First-principles data

Compound & Space group & System & Theory & Unit-cell parameter a [Å] & b [Å] & Unit-cell parameter c [Å] & Average distance from the dopant site to its 4 nearest neighbors [Å] & Atomic volume change ΔΩ/Ω_0 [%] \\
\hline
AlAsGa3P3 & Pmm2 & Ge dopant on a Ga site (GeGa) (site 3 of 3), 1 in 12 & r²SCAN & 3.908 & 3.907 & 11.02 & 2.455 & 0.578 \\